{"formula": "bilayer of WSiGeN4 (N-Si-N-W-N-Ge-N from the bottom) on WSiGeN4 (N-Ge-N-W-N-Si-N from the bottom) in AbBcBbA BcCaCcB stacking", "case": "sites lettered from the bottom, anions in capitals", "xc": "rev-vdW-DF2 with spin-orbit coupling", "remark": "not checked against measurements", "V_top − V_bottom (mean electrostatic potential at each layer's atoms) [mV]": 165.0}